Simulation summary

According to ωB97M-V//ωB97X-D3(BJ), gaseous SnCl3(OH) (name: trichloro(hydroxo)tin) has a Cl 3p share of the extra electron's orbital in the relaxed anion of 42 %, a Sn 5s share of the extra electron's orbital in the relaxed anion of 33 %, a Sn 5p share of the extra electron's orbital in the relaxed anion of 15 %, a O 2p share of the extra electron's orbital in the relaxed anion of 4 % and a root-mean-square radius of the extra electron's orbital in the relaxed anion of 2.2 Å.
According to ωB97M-V//ωB97X-D3(BJ), gaseous SnCl3(NHMe) (name: trichloro(methylamido)tin) has a Cl 3p share of the extra electron's orbital in the relaxed anion of 40 %, a Sn 5s share of the extra electron's orbital in the relaxed anion of 31 %, a Sn 5p share of the extra electron's orbital in the relaxed anion of 20 % and a root-mean-square radius of the extra electron's orbital in the relaxed anion of 2.2 Å.
At the ωB97M-V//ωB97X-D3(BJ) level, gaseous Si(nPr)Cl3 (name: trichloro(propyl)silane) shows a Cl 3p share of the extra electron's orbital in the relaxed anion of 35 %, a Si 3p share of the extra electron's orbital in the relaxed anion of 30 %, a Si 3s share of the extra electron's orbital in the relaxed anion of 25 %, a share of the extra electron's orbital in the relaxed anion that lies outside the free atoms' occupied shells of 5 % and a root-mean-square radius of the extra electron's orbital in the relaxed anion of 2.1 Å.
At the ωB97M-V//ωB97X-D3(BJ) level, gaseous SO2Cl2 (name: sulfuryl chloride) shows a Cl 3p share of the extra electron's orbital in the relaxed anion of 52 %, a S 3s share of the extra electron's orbital in the relaxed anion of 16 %, a O 2p share of the extra electron's orbital in the relaxed anion of 16 %, a S 3p share of the extra electron's orbital in the relaxed anion of 11 % and a root-mean-square radius of the extra electron's orbital in the relaxed anion of 2.1 Å.
According to ωB97M-V//ωB97X-D3(BJ), gaseous GeCl2(OH) (name: dichloro(hydroxo)germanium) has a Cl 3p share of the extra electron's orbital in the relaxed anion of 37 %, a Ge 4s share of the extra electron's orbital in the relaxed anion of 28 %, a Ge 4p share of the extra electron's orbital in the relaxed anion of 25 %, a O 2p share of the extra electron's orbital in the relaxed anion of 5 % and a root-mean-square radius of the extra electron's orbital in the relaxed anion of 2.0 Å.
At the ωB97M-V//ωB97X-D3(BJ) level, gaseous SeOCl (name: chlorooxoselenium) (remark: a ground state's spin is unsure) shows a Cl 3p share of the extra electron's orbital in the relaxed anion of 74 %, a Se 4p share of the extra electron's orbital in the relaxed anion of 20 %, a O 2p share of the extra electron's orbital in the relaxed anion of 5 % and a root-mean-square radius of the extra electron's orbital in the relaxed anion of 1.9 Å.
At the ωB97M-V//ωB97X-D3(BJ) level, gaseous PCl4 (name: phosphorus tetrachloride) shows a Cl 3p share of the extra electron's orbital in the relaxed anion of 68 %, a P 3s share of the extra electron's orbital in the relaxed anion of 17 %, a P 3p share of the extra electron's orbital in the relaxed anion of 14 % and a root-mean-square radius of the extra electron's orbital in the relaxed anion of 2.3 Å.
At the ωB97M-V//ωB97X-D3(BJ) level, gaseous SiHCl3 (name: trichlorosilane (TCS)) shows a Cl 3p share of the extra electron's orbital in the relaxed anion of 37 %, a Si 3p share of the extra electron's orbital in the relaxed anion of 33 %, a Si 3s share of the extra electron's orbital in the relaxed anion of 24 %, a share of the extra electron's orbital in the relaxed anion that lies outside the free atoms' occupied shells of 4 % and a root-mean-square radius of the extra electron's orbital in the relaxed anion of 2.0 Å.
At the ωB97M-V//ωB97X-D3(BJ) level, gaseous Ge(allyl)Cl3 (name: (allyl)trichlorogermane) shows a Cl 3p share of the extra electron's orbital in the relaxed anion of 40 %, a Ge 4s share of the extra electron's orbital in the relaxed anion of 25 %, a Ge 4p share of the extra electron's orbital in the relaxed anion of 22 %, a C 2p share of the extra electron's orbital in the relaxed anion of 7 % and a root-mean-square radius of the extra electron's orbital in the relaxed anion of 2.2 Å.
According to ωB97M-V//ωB97X-D3(BJ), gaseous GeCl3(NiPr2) (name: trichloro(diisopropylamino)germane) has a Cl 3p share of the extra electron's orbital in the relaxed anion of 41 %, a Ge 4s share of the extra electron's orbital in the relaxed anion of 28 %, a Ge 4p share of the extra electron's orbital in the relaxed anion of 17 %, a N 2p share of the extra electron's orbital in the relaxed anion of 7 % and a root-mean-square radius of the extra electron's orbital in the relaxed anion of 2.2 Å.
According to ωB97M-V//ωB97X-D3(BJ), gaseous SiCl4 (name: silicon tetrachloride) has a Cl 3p share of the extra electron's orbital in the relaxed anion of 42 %, a Si 3s share of the extra electron's orbital in the relaxed anion of 31 %, a Si 3p share of the extra electron's orbital in the relaxed anion of 21 %, a share of the extra electron's orbital in the relaxed anion that lies outside the free atoms' occupied shells of 5 % and a root-mean-square radius of the extra electron's orbital in the relaxed anion of 2.1 Å.
At the ωB97M-V//ωB97X-D3(BJ) level, gaseous ClF3 (name: chlorine trifluoride) shows a Cl 3p share of the extra electron's orbital in the relaxed anion of 61 %, a F 2p share of the extra electron's orbital in the relaxed anion of 37 % and a root-mean-square radius of the extra electron's orbital in the relaxed anion of 1.5 Å.
According to ωB97M-V//ωB97X-D3(BJ), gaseous PbCl4 (name: lead tetrachloride) has a Cl 3p share of the extra electron's orbital in the relaxed anion of 64 %, a Pb 6s share of the extra electron's orbital in the relaxed anion of 33 % and a root-mean-square radius of the extra electron's orbital in the relaxed anion of 2.5 Å.
At the ωB97M-V//ωB97X-D3(BJ) level, gaseous GeCl4(PMe3) (name: tetrachloro(trimethylphosphine)germanium) shows a Cl 3p share of the extra electron's orbital in the relaxed anion of 41 %, a Ge 4s share of the extra electron's orbital in the relaxed anion of 32 %, a P 3p share of the extra electron's orbital in the relaxed anion of 8 %, a Ge 4p share of the extra electron's orbital in the relaxed anion of 7 % and a root-mean-square radius of the extra electron's orbital in the relaxed anion of 2.4 Å.